We ran r²SCAN with the RPA's correction on a neutral O vacancy (V_O) in GeMg₂O₄ (space group P4₁22, No. 91) and found that its energy of a vacancy of O with the RPA's correction is 5.97 eV.
When Ir₂Au₂Be₃ intermetallic (space group I4/mmm, No. 139) is calculated with r2SCAN, the volume is 12.3 Å³/atom.
When Hf5C4N (space group R-3m) is calculated with r2SCAN, the density is 12.84 g/cm³, the energy above competing phases is 12 meV/atom, the cohesive energy is 8.00 eV/atom and the states at Fermi level is 0.15 per eV per atom.
We ran r2SCAN on a (202̄1)-oriented surface of CrRu₁₁AlGe₁₁ (chromium ruthenium aluminum germanide) (space group P3, No. 143) and found that its surface energy is 1.91 J/m2.
When Cu₂TiO₃ (copper titanium oxide) (space group Pccm, No. 49) is calculated with r²SCAN+U, the volume is 14.8 Å³/atom.
We ran r2SCAN on CN₄Ta₅ (space group R3̄m, No. 166) and found that its shear modulus is 246 GPa and its Young's modulus is 599 GPa.
When defect chalcopyrite CdGa2S4 (space group I-4) is calculated with r²SCAN+rVV10, the density is 4.03 g/cm³, the energy above competing phases is -30 meV/atom and the cohesive energy is 3.66 eV/atom. Experimentally, it has a density of 4.03 g/cm³ (defect chalcopyrite).
We ran r2SCAN on As₄SiSnSr₂ (space group C2/c, No. 15) and found that its bulk modulus is 45 GPa.
We ran PBEsol on C₁₂LiO₁₁TaTi₂₀ (space group P31m, No. 157) and found that its formation energy is -1.76 eV/atom.
We ran r2SCAN on Sc₃Mg₂Pt₃ intermetallic (space group P6₃/mcm, No. 193) and found that its volume is 18.9 Å³/atom.
We ran r2SCAN on Al₄BBeC₆Nb₁₂ (space group P6̄, No. 174) and found that its volume is 14.0 Å³/atom.
We ran r²SCAN+rVV10 on KScTe₂ (potassium scandium telluride) (space group R3̄m, No. 166) (elements: metals) and found that its energy of the cheapest swap of two unlike atoms is 3.09 eV.
We ran r²SCAN+rVV10 on a (1 0 0)-oriented surface of PbLa₂Se₄ (lead lanthanum selenide) (space group I4̄2d, No. 122) and found that its surface energy is 0.62 J/m2.
When Al₂BeC₃₆Si₃₄ (space group Cm, No. 8) is calculated with r2SCAN, the shear modulus is 196 GPa and the Young's modulus is 455 GPa.
We ran r2SCAN on Sc2BAs3O12 (space group P63/m) and found that its density is 3.52 g/cm³, its energy above competing phases is 12 meV/atom and its cohesive energy is 5.41 eV/atom.
We ran r²SCAN+rVV10 on Rb₂PdTe₂ (rubidium palladium telluride) (space group Immm, No. 71) and found that its computed band gap is 0.79 eV.
When a (0 0 1)-oriented surface of MoSSb₂ (space group P1̄, No. 2) is calculated with r2SCAN, the surface energy is 0.35 J/m2.
When AsPRu₂ (space group P2₁/m, No. 11) is calculated with r²SCAN+rVV10, the largest atomic moment is 0.29 μB, the magnetisation is 0.00 T and the size of the spin polarisation at Fermi level is 0.00 %.
We ran r2SCAN on Cs2Na10Pt13Cu10 (space group C2/m) and found that its shear modulus is 24 GPa and its Young's modulus is 57 GPa.
When As₃K₃O₁₂Y₂ (space group Ia3̄d, No. 230) is calculated with HSE06, the formation energy is -2.20 eV/atom.
We ran r²SCAN+rVV10 on SrMg₂As₂ (strontium magnesium arsenide) (space group P3̄m1, No. 164) and found that its net magnetic moment is 0.00 μB/atom.
When Br₂Cl₈Ga₂Hg₃I₁₄Sn₆ (space group P1̄, No. 2) is calculated with r2SCAN, the density is 4.41 g/cm³, the energy above competing phases is 25 meV/atom and the cohesive energy is 2.37 eV/atom.
When AlAs₂In₃Sb₂ (space group Pm, No. 6) is calculated with r²SCAN+rVV10, the volume is 29.6 Å³/atom.
When Li₁₇MnN₆ (lithium manganese nitride) (space group Pmmm, No. 47) is calculated with r2SCAN, the density is 1.62 g/cm³, the energy above competing phases is 45 meV/atom and the cohesive energy is 2.89 eV/atom.